{"formula": "α-cristobalite SiO2(101) with single silanols (one OH per surface Si) at 4.9 per nm²", "case": "reaction O-MoCl4* + H2O + H2O → O-MoCl3(OH)* + HCl + H2O (co-reactant's ligand exchange; following O-H* + MoCl5 → O-MoCl4* + HCl; the grafted Mo is bonded to one O of the surface), 1.63 nm² supercell", "xc": "HSE06-D3(BJ)//r2SCAN+rVV10 with a ωB97M-V cluster correction", "remark": "r2SCAN+rVV10 missed its lab check on barriers; the saddle may be that of another motion", "transition-state energy relative to an intermediate [eV]": 0.83, "ETS relative to separated reactants [eV]": -0.71, "ΔE‡_rev (referenced to an intermediate) [eV]": 0.50, "energetic span δE, max(Ej − Ei) with state j after state i, desorption included [eV]": 1.60}
{"formula": "clean Si(001)-(2×1) apart from the reaction site", "case": "reaction GeH2* → GeH* + H* (decomposition of an adsorbed fragment; the group's H moves to a surface Si atom that is bonded to its site) bridging neighbouring atoms of two dimers in one row (Si and Si), 2.36 nm² supercell", "xc": "HSE06-D3(BJ)//r2SCAN+rVV10", "remark": "r2SCAN+rVV10 missed its lab check on barriers; a state with two lone dangling bonds may have a lower, spin-polarized form", "E_act [eV]": 0.93, "reverse barrier height Eb,rev [eV]": 0.95}
{"formula": "amorphous HfO2 with 6.7 OH/nm²", "case": "reaction OH* + BuSH → SBu* + H2O (BuSH = butanethiol), surface cell area 1.19 nm²", "xc": "ωB97M-V//r2SCAN+rVV10", "remark": "r2SCAN+rVV10 missed its lab check on barriers; a lower path may exist; one patch of a glass that a learned potential made", "activation energy from the adsorbed state [eV]": 0.65, "ETS relative to the separated reactants [eV]": -0.52}
{"formula": "bare Si0.5Ge0.5(001)-2×1 surface", "case": "reaction AsH3(g) → AsH2* + H* (dissociative adsorption) at the two atoms of one dimer (bare Si and bare Si), 2.46 nm² supercell", "xc": "r2SCAN+rVV10", "remark": "this method missed its lab check on barriers; one random arrangement of the alloy", "activation barrier relative to the adsorbed state [eV]": 0.71, "ETS relative to separated reactants [eV]": -0.37, "reverse barrier height Eb,rev [eV]": 2.09}
{"formula": "Ge(001)-2x1:Cl", "case": "reaction SiCl2(g) + Cl* → SiCl3* (insertion in a surface bond) at a surface Ge atom, 2.56 nm² supercell", "xc": "RPBE//r2SCAN+rVV10", "remark": "not checked against measurements", "activation barrier relative to the adsorbed state [eV]": 0.48, "ETS relative to separated reactants [eV]": 0.66, "reverse barrier height Eb,rev [eV]": 1.50, "Ea,overall (largest energy increase from any state to a later one) [eV]": 0.66}
{"formula": "amorphous Al2O3 with 7.2 OH/nm²", "case": "reaction SiH3(nBu) → SiH2(nBu)* + H* (SiH3(nBu) = butylsilane), surface cell area 1.11 nm²", "xc": "optB88-vdW//r2SCAN+rVV10", "remark": "r2SCAN+rVV10 missed its lab check on barriers; includes a surface proton's move; one patch of a glass that a learned potential made; the slab has a lower form", "activation energy from the adsorbed state [eV]": 0.98}
{"formula": "TiN (100), bare", "case": "reaction SiMe3Cl → SiMe3* + Cl* (SiMe3Cl = chlorotrimethylsilane), surface cell area 1.16 nm²", "xc": "r2SCAN+rVV10", "remark": "this method missed its lab check on barriers; its electronic state is in doubt", "activation energy from the adsorbed state [eV]": 0.87, "ETS relative to the separated reactants [eV]": 0.16}
{"formula": "amorphous Si3N4 surface with 4.3 NH2 nm⁻² and 4.3 NH nm⁻²", "case": "reaction NH2* + Si(OH)(OtBu)3 → C12H27O4Si* + NH3 (Si(OH)(OtBu)3 = tris(tert-butoxy)(hydroxy)silane), surface cell area 1.16 nm²", "xc": "ωB97M-V//r2SCAN+rVV10", "remark": "r2SCAN+rVV10 missed its lab check on barriers; a lower path may exist; crowded by its periodic images; its edge-sharing tetrahedra may be unusually reactive; one patch of a glass that a learned potential made; the slab has a lower form", "activation energy from the adsorbed state [eV]": 1.13, "ETS relative to the separated reactants [eV]": -0.38}
{"formula": "amorphous InGaZnO4 with 6.9 OH/nm²", "case": "reaction OH* + BuSH → SBu* + H2O (BuSH = butanethiol), surface cell area 1.16 nm²", "xc": "r2SCAN+rVV10", "remark": "this method missed its lab check on barriers; one patch of a glass that a learned potential made; the slab has a lower form", "activation energy from the adsorbed state [eV]": 0.27, "ETS relative to the separated reactants [eV]": -0.73}